SiH3(NiPr2) adsorbed on the amorphous HfO2 surface carrying 6.7 OH per square nanometre, undissociated, 0.84 molecules/nm² by rev-vdW-DF2//r2SCAN+rVV10 (remark: not checked against measurements; one small patch, and a learned potential made the glass) => binding energy to the surface (negative if bound) -0.82 eV
Si2Cl6 on the unhydroxylated, clean rutile TiO2(110) slab, undissociated, 0.87 molecules/nm² by ωB97M-V//r2SCAN+rVV10 (remark: not checked against measurements; depends on the slab's thickness; at best metastable, as a reacted form is lower in r2SCAN+rVV10) => binding energy to the surface (negative if bound) -0.88 eV